Computed values

Q: What does PET-OMat-S (machine-learned potential) give for La3LuCo2Sn5 (space group Cm)?
A: The bulk modulus B is 65 GPa.

Task: estimate the r2SCAN+SOC result for the point defect Al_Sn^{0} in La5Al2Sn (space group I4/mcm) (32-atom simulation cell, with respect to the elemental phases).
Answer: formation energy E_f 1.53 eV

Task: estimate the r²SCAN result for the point defect V_As^{0} in BaMnFeAs2 (space group I-4m2) (25-atom simulation cell, with respect to the elemental phases) (remark: doubtful).
Answer: formation energy E_f 2.67 eV

Q: What does r2SCAN+D3(BJ) give for Nb3Te4 (space group P63/m)?
A: The density of states within about 0.4 eV of the Fermi energy is 0.398 states/eV per atom.

Q: What does r²SCAN give for SrMg2Zn2O5 (space group C2/m)?
A: The average distance from Mg to its 5 nearest neighbors is 2.141 Å and the average distance from Zn to its 5 nearest neighbors is 2.091 Å.

Task: estimate the rMS-RPBEl result for a 2D form of Li2HfCl6 (lithium hafnium chloride).
Answer: ionisation energy 8.22 eV

Task: estimate the r²SCAN result for a (010) film of Ta3Al (about 10 Å thick (on the ordered crystal's own axes), with In for the outermost Al).
Answer: electron work function 4.68 eV

Task: estimate the r²SCAN result for Hf2WAl2Ga (space group C2/m).
Answer: ρ_calc 10.66 g/cm³, mean nearest-neighbor separation 2.768 Å, lattice parameter a 9.042 Å, length of lattice vector b 5.253 Å, c-axis length 5.297 Å and lattice angle β of the conventional cell 124.7 °